Computed values

[HISS+SOC] orthorhombic BaMgS2 (space group #62), (100) surface, 14.3 Å thin film: IP = 5.92 eV
[LDA] Mg2SeTe (space group R3m), (11-20) surface, 6.6 Å film: IP = 5.88 eV